Computed values

formula & symmetry & system & theory & remark & result \\
\hline
Fe$_7$Al$_4$Ge$_6$ & Im$\bar{3}$m & - & DFT (PBEsol) & - & density of states N(E) averaged over approximately E$_F$ ± 0.4 eV 0.602 states/eV per atom; degree of spin polarisation around E$_F$ -63.35 %; maximum atom-resolved spin moment 1.604 Bohr magnetons \\
ScF3 & Pm-3m & Pb substituting for Sc, 1 in 8 & DFT (PBEsol) & doubtful & M$_{tot}$ per cell 0.481 Bohr magnetons; maximum atom-resolved spin moment 0.118 Bohr magnetons \\
ordered YSn$_{1.5}$Si$_{0.5}$ & C222$_1$ & - & HSE06 hybrid DFT & - & mean atomic volume 26.1 A^3/atom \\
Sc5Ge3 & P63/mcm & Ag substituting for Sc (15-fold site), 1 in 20 & SCAN+rVV10 & doubtful: it includes the strain energy of another functional's geometry & substitution energy 1.86 eV \\